First-principles data

compound & space group & case & functional & remark & result \\
\hline
keithconnite (Pd20Te7) & - & - & r2SCAN+rVV10 & - & formation energy -0.30 eV/atom \\
Ca3CuIn3Si2 & P-62m & (10-10) surface, 18.7 Å film & r2SCAN+D3(BJ) & - & work function 3.11 eV \\
hexagonal lead(II) selenide & P6_3/mmc & (10-10) face, 14.6 Å film & optB86b-vdW & doubtful: it includes the strain energy of another functional's geometry & surface energy 0.47 J/m2 \\
Nb3S4 & P63/m & C substituting for S (4-fold site), 12.5% C & GFN1-xTB (tight binding) & - & density of states within about 0.4 eV of the Fermi level 1.024 states/eV per atom \\